First-principles data

DD-PBE0 on HSE06 geometries predicts that N on O's site next to Zn on In's site in bixbyite In2O3 (space group Ia-3) (charge +2, spin 1, on the In site with 6 O at a mean 2.19 Å, about C1 symmetry, nucleus: In with 5 O at 2.10 to 2.17 Å, 3.35 Å from the atom with the most spin) has a quadrupole coupling eQVzz/h of ¹¹⁵In of 224 MHz and a net spin on the atom (in its Voronoi cell) of 0.008 electrons.